| formula | symmetry | system | theory | remark | density of states within about 0.4 eV of the Fermi level [states/eV per atom] |
|---|---|---|---|---|---|
| orthorhombic Hf₃WO₈ | C222 | - | r2SCAN meta-GGA | doubtful | 0.507 |
| pyrite-type PdSe₂ | - | antimony replacing selenium, doped with 12.5% antimony | WC | - | 0.543 |
| Hf2TaNbSe8 | - | sheet | MS2 | - | 0.404 |
| zinc blende TaC | - | - | DFT (PBE) | - | 0.368 |